{"compound": "chalcopyrite CuGaSe2", "space_group": "I-42d", "system": "Nb substituting for Ga, 1 in 10", "method": "AM05", "remark": "doubtful: it includes the strain energy of another functional's geometry", "substitution energy [eV]": 1.6}
{"compound": "Mn3PtS8", "space_group": "R-3m", "system": "sheet, 1 layer", "method": "HSE06 hybrid DFT", "largest spin moment on one atom [μB]": 3.468}
{"compound": "In2Ga6AsSb7", "space_group": "Cm, #8", "system": "neutral missing gallium atom (v(Ga)) (site 5 of 6), 48 atoms per supercell", "method": "r2SCAN0", "remark": "doubtful", "net spin moment of the cell [μB]": 0.000, "largest spin moment on one atom [μB]": 0.266}
{"compound": "ZrIn3", "system": "(100)-oriented film, thickness t ≈ 11 Å", "method": "r2SCAN meta-GGA", "work function [eV]": 4.2}
{"compound": "ZnVO3", "space_group": "Pnma", "method": "DFT (PBEsol)", "magnetic moment [μB per atom]": 0.2}
{"compound": "V2Ir3Al", "space_group": "P4/mmm, #123", "method": "r2SCAN meta-GGA", "calculated band gap [eV]": 0.0}
{"compound": "Ag2ClF2", "space_group": "Fddd", "method": "DFT-LDA", "density of states within about 0.2 eV of the Fermi level [states/eV per atom]": 0.641}
{"compound": "In2GaP2As", "space_group": "Pm", "system": "neutral In vacancy (site 1 of 4), 24-atom cell", "method": "revM06", "remark": "doubtful: the moment doesn't fit the electron count, so bands are partly filled on this k-mesh", "calculated widest gap near the Fermi level [eV]": 0.365, "calculated gap between filled and empty levels [eV]": 0.000, "net spin moment of the cell [μB]": 1.499, "largest spin moment on one atom [μB]": 0.342}
{"compound": "(111) Ti6Sn2O surface", "space_group": "Fm-3m, #225", "system": "4.8 Å thick", "method": "BEEF-vdW", "remark": "doubtful: it includes the strain energy of another functional's geometry", "surface energy [J/m²]": 1.7}
{"compound": "Zr2TiSe6", "space_group": "P-31m", "system": "sheet, 1 layer", "method": "DFT-LDA", "remark": "doubtful: it includes the strain energy of another functional's geometry", "formation energy [eV per atom]": -1.2}
{"compound": "Ni4AgIn", "space_group": "F-43m, #216", "system": "gold at the nickel position (Au(Ni)), 1 of 16 replaced", "method": "HSE06 hybrid DFT", "remark": "not the ground state; doubtful: it includes the strain energy of another functional's geometry", "substitution energy [eV]": 0.2}
{"compound": "Zr3Pd4P4", "space_group": "Immm, #71", "system": "neutral missing phosphorus atom (v(P)) (8-fold site), 33 atoms per supercell, pure elements as reference", "method": "DFT (PBEsol)", "formation energy [eV]": 2.5}
{"compound": "Ga3AlAs2Sb2", "space_group": "C2", "system": "Sn substituting for Ga (site 2 of 2), 1 in 12", "method": "r2SCAN meta-GGA", "lattice constant a [Å]": 13.23, "lattice constant b [Å]": 5.964, "lattice constant c [Å]": 5.962, "mean distance from the doped site to its 4 nearest neighbours [Å]": 2.749, "change in volume per atom [%]": 2.389}
{"compound": "delafossite YCuO2", "space_group": "R-3m", "method": "r2SCAN meta-GGA", "calculated widest gap near the Fermi level [eV]": 2.919, "calculated gap between filled and empty levels [eV]": 2.919, "lab value": "YCuO2 (phase not stated): optical gap 3.5 eV"}
{"compound": "Cs2FeF4", "space_group": "I4/mmm, #139", "method": "r2SCAN meta-GGA", "remark": "doubtful", "electron effective mass [electron masses]": 6.56}
{"compound": "Ga7P2As2Sb3", "space_group": "P1, #1", "system": "cadmium at the gallium position (Cd(Ga)) (next to 4 Sb), 1 of 14 replaced", "method": "r2SCAN meta-GGA", "substitution energy [eV]": 0.9}
{"compound": "Ba3La6Co2Cu", "space_group": "P-31m", "method": "PET-OMat-S (machine-learned potential)", "bulk modulus [GPa]": 18}
{"compound": "Ru6Co6CuNi3", "space_group": "Fmm2", "method": "PET-OMat-S (machine-learned potential)", "bulk modulus [GPa]": 193}
{"compound": "TiV2Se6", "space_group": "C2/m, #12", "system": "2D sheet, number of layers: 1", "method": "rVV10", "calculated band gap [eV]": 0.0}
{"compound": "La2Rh4GaAs3", "space_group": "C222, #21", "method": "AM05", "density of states within about 0.4 eV of the Fermi level [states/eV per atom]": 0.666}
{"compound": "Mg3Y2Si3N8", "space_group": "Pm", "system": "Sn substituting for Si (site 2 of 2), 1 in 6", "method": "DFT (PBEsol)", "calculated widest gap near the Fermi level [eV]": 1.138, "calculated gap between filled and empty levels [eV]": 1.138}
{"compound": "Cs3Rb3Bi2", "space_group": "P3m1, #156", "method": "r2SCAN meta-GGA", "volume [Å³ per atom]": 55}
{"compound": "Sc3Cu2Zn", "space_group": "P4/mmm", "system": "Hg substituting for Zn, 1 in 4", "method": "PET-OMat-S (machine-learned potential)", "substitution energy [eV]": -0.1}
{"compound": "Ba2LaCu5S6", "space_group": "C2/m, #12", "method": "HISS", "calculated widest gap near the Fermi level [eV]": 2.138, "calculated gap between filled and empty levels [eV]": 2.138}